DFT results

crystal, method, remark, result
amorphous (Zr0.44Ge0.37Hf0.19)O2, r2SCAN+rVV10, a learned potential made the glass; this method failed its lab check; its conductivities tend to be low, κ_AF(600 K) 0.953 W/(m·K)
amorphous SiN1.174 (2.994 g/cc), r2SCAN+rVV10, a learned potential made the glass; this method failed its lab check; its conductivities tend to be low, κ_AF(100 K) 0.527 W/(m·K); κ_AF(150 K) 0.861 W/(m·K); κ_AF(200 K) 1.12 W/(m·K); κ_AF(250 K) 1.30 W/(m·K); κ_AF(400 K) 1.63 W/(m·K); κ_AF(500 K) 1.74 W/(m·K)
amorphous Ge30Se70, r2SCAN+rVV10, a learned potential made the glass; this method failed its lab check; its conductivities tend to be low, κ_AF(100 K) 0.127 W/(m·K); κ_AF(150 K) 0.138 W/(m·K); κ_AF(200 K) 0.143 W/(m·K); κ_AF(250 K) 0.145 W/(m·K); κ_AF(400 K) 0.148 W/(m·K); κ_AF(500 K) 0.149 W/(m·K)
amorphous Hf82Y10La8 oxide, r2SCAN+rVV10, a learned potential made the glass; this method failed its lab check; its conductivities tend to be low, κ_AF(600 K) 0.975 W/(m·K)
amorphous Nb-Hf-La-Ti-O (cation ratio Nb:Hf:La:Ti = 40:30:20:10), r2SCAN+rVV10, a learned potential made the glass; this method failed its lab check; its conductivities tend to be low, κ_AF(100 K) 0.385 W/(m·K); κ_AF(150 K) 0.527 W/(m·K); κ_AF(200 K) 0.632 W/(m·K); κ_AF(250 K) 0.709 W/(m·K); κ_AF(400 K) 0.837 W/(m·K); κ_AF(500 K) 0.877 W/(m·K)
amorphous Hf-Mg-O (cation ratio Hf:Mg = 67:33), r2SCAN+rVV10, a learned potential made the glass; this method failed its lab check; its conductivities tend to be low, κ_AF(600 K) 0.996 W/(m·K)
amorphous Si21.5O54.8Na23.7, r2SCAN+rVV10, a learned potential made the glass; the cells have voids; this method failed its lab check; its conductivities tend to be low, κ_AF(600 K) 0.789 W/(m·K)
"amorphous arsenic-antimony-tellurium-selenium (5 at.% As, 25 at.% Sb, 45 at.% Te and 25 at.% Se)", r2SCAN+rVV10, a learned potential made the glass; this method failed its lab check; its conductivities tend to be low, κ_AF(600 K) 0.148 W/(m·K)
amorphous Hf70La23Al7 oxynitride with 43% N, r2SCAN+rVV10, a learned potential made the glass; this method failed its lab check; its conductivities tend to be low, κ_AF(600 K) 0.855 W/(m·K)
"amorphous B0.4C0.24N0.36:H (50 at.% H, 1.810 g/cc)", r2SCAN+rVV10, a learned potential made the glass; the glass is under strong stress; this method failed its lab check; its conductivities tend to be low, κ_AF(600 K) 1.34 W/(m·K)
"amorphous germanium-tellurium-selenium-sulfur (32 at.% Ge, 50 at.% Te, 13 at.% Se and 5 at.% S)", r2SCAN+rVV10, a learned potential made the glass; this method failed its lab check; its conductivities tend to be low, κ_AF(100 K) 0.120 W/(m·K); κ_AF(150 K) 0.125 W/(m·K); κ_AF(200 K) 0.127 W/(m·K); κ_AF(250 K) 0.128 W/(m·K); κ_AF(400 K) 0.129 W/(m·K); κ_AF(500 K) 0.129 W/(m·K)
amorphous La-Al-Ti-O (cation ratio La:Al:Ti = 53:31:16), r2SCAN+rVV10, a learned potential made the glass; this method failed its lab check; its conductivities tend to be low, κ_AF(100 K) 0.388 W/(m·K); κ_AF(150 K) 0.529 W/(m·K); κ_AF(200 K) 0.629 W/(m·K); κ_AF(250 K) 0.699 W/(m·K); κ_AF(400 K) 0.809 W/(m·K); κ_AF(500 K) 0.844 W/(m·K)
amorphous Sb49Te32S19, r2SCAN+rVV10, a learned potential made the glass; this method failed its lab check; its conductivities tend to be low, κ_AF(600 K) 0.163 W/(m·K)
amorphous ITZO (In:Zn:Sn = 61:30:9), r2SCAN+rVV10, a learned potential made the glass; this method failed its lab check; its conductivities tend to be low, κ_AF(600 K) 0.899 W/(m·K)
amorphous Li-doped SiO2 (5 cation % Li), r2SCAN+rVV10, a learned potential made the glass; this method failed its lab check; its conductivities tend to be low, κ_AF(600 K) 1.17 W/(m·K)
amorphous Hf-Sr-Sc-O (cation ratio Hf:Sr:Sc = 53:30:17), r2SCAN+rVV10, a learned potential made the glass; this method failed its lab check; its conductivities tend to be low, κ_AF(600 K) 0.826 W/(m·K)
amorphous In38Al23Si20Sn19 oxide, r2SCAN+rVV10, a learned potential made the glass; this method failed its lab check; its conductivities tend to be low, κ_AF(600 K) 0.847 W/(m·K)
amorphous IGZO (Zn:In:Ga = 44:30:26), r2SCAN+rVV10, a learned potential made the glass; this method failed its lab check; its conductivities tend to be low, κ_AF(100 K) 0.459 W/(m·K); κ_AF(150 K) 0.594 W/(m·K); κ_AF(200 K) 0.684 W/(m·K); κ_AF(250 K) 0.745 W/(m·K); κ_AF(400 K) 0.837 W/(m·K); κ_AF(500 K) 0.864 W/(m·K)
amorphous SiN0.111 (2.432 g/cc), r2SCAN+rVV10, a learned potential made the glass; this method failed its lab check; its conductivities tend to be low, κ_AF(600 K) 0.819 W/(m·K)
amorphous Zr-Ti-La-O (cation ratio Zr:Ti:La = 50:39:11), r2SCAN+rVV10, a learned potential made the glass; this method failed its lab check; its conductivities tend to be low, κ_AF(600 K) 1.16 W/(m·K)
amorphous Hf31.6Al7.9O31.5N29, r2SCAN+rVV10, a learned potential made the glass; this method failed its lab check; its conductivities tend to be low, κ_AF(100 K) 0.375 W/(m·K); κ_AF(150 K) 0.515 W/(m·K); κ_AF(200 K) 0.629 W/(m·K); κ_AF(250 K) 0.717 W/(m·K); κ_AF(400 K) 0.866 W/(m·K); κ_AF(500 K) 0.914 W/(m·K)
amorphous Si oxynitride with 90% N, r2SCAN+rVV10, a learned potential made the glass; this method failed its lab check; its conductivities tend to be low, κ_AF(100 K) 0.511 W/(m·K); κ_AF(150 K) 0.847 W/(m·K); κ_AF(200 K) 1.11 W/(m·K); κ_AF(250 K) 1.31 W/(m·K); κ_AF(400 K) 1.66 W/(m·K); κ_AF(500 K) 1.78 W/(m·K)
amorphous Al-Sn-In-O (cation ratio Al:Sn:In = 38:35:27), r2SCAN+rVV10, a learned potential made the glass; this method failed its lab check; its conductivities tend to be low, κ_AF(600 K) 0.966 W/(m·K)
amorphous La32Zr29Mg21Hf18 oxide, r2SCAN+rVV10, a learned potential made the glass; this method failed its lab check; its conductivities tend to be low, κ_AF(600 K) 0.935 W/(m·K)
amorphous ITZO (Zn:In:Sn = 79:13:8), r2SCAN+rVV10, a learned potential made the glass; this method failed its lab check; its conductivities tend to be low, κ_AF(100 K) 0.477 W/(m·K); κ_AF(150 K) 0.612 W/(m·K); κ_AF(200 K) 0.701 W/(m·K); κ_AF(250 K) 0.762 W/(m·K); κ_AF(400 K) 0.851 W/(m·K); κ_AF(500 K) 0.877 W/(m·K)
amorphous Si95Al5 oxynitride with 24% N, r2SCAN+rVV10, a learned potential made the glass; this method failed its lab check; its conductivities tend to be low, κ_AF(100 K) 0.444 W/(m·K); κ_AF(150 K) 0.654 W/(m·K); κ_AF(200 K) 0.806 W/(m·K); κ_AF(250 K) 0.918 W/(m·K); κ_AF(400 K) 1.12 W/(m·K); κ_AF(500 K) 1.19 W/(m·K)
amorphous silicon-selenium (49 at.% Si and 51 at.% Se), r2SCAN+rVV10, a learned potential made the glass; this method failed its lab check; its conductivities tend to be low, κ_AF(600 K) 0.208 W/(m·K)
amorphous In-Ge-O (cation ratio In:Ge = 71:29), r2SCAN+rVV10, a learned potential made the glass; this method failed its lab check; its conductivities tend to be low, κ_AF(600 K) 0.802 W/(m·K)
amorphous La-Si-Zr-O (cation ratio La:Si:Zr = 66:19:15), r2SCAN+rVV10, a learned potential made the glass; this method failed its lab check; its conductivities tend to be low, κ_AF(600 K) 0.767 W/(m·K)
amorphous Al-doped HfO2 (16 cation % Al), r2SCAN+rVV10, a learned potential made the glass; this method failed its lab check; its conductivities tend to be low, κ_AF(600 K) 1.03 W/(m·K)
amorphous Al-Mg-La-O (cation ratio Al:Mg:La = 75:19:6), r2SCAN+rVV10, a learned potential made the glass; this method failed its lab check; its conductivities tend to be low, κ_AF(600 K) 1.65 W/(m·K)
"amorphous gallium-germanium-selenium (29 at.% Ga, 38 at.% Ge and 33 at.% Se)", r2SCAN+rVV10, a learned potential made the glass; this method failed its lab check; its conductivities tend to be low, κ_AF(100 K) 0.252 W/(m·K); κ_AF(150 K) 0.279 W/(m·K); κ_AF(200 K) 0.291 W/(m·K); κ_AF(250 K) 0.297 W/(m·K); κ_AF(400 K) 0.305 W/(m·K); κ_AF(500 K) 0.306 W/(m·K)